Calculated properties

FeAl (iron monoaluminide) (Pm-3m, cubic), pure shear stress on the (110) plane in the [001] direction by r²SCAN (remark: a lower, probably false magnetic state was set aside) → small-strain shear modulus 163 GPa
CoFe (Pm-3m), in shear on (112) along [-1-11], other stresses relaxed by GGA-PBEsol → small-strain shear modulus 72 GPa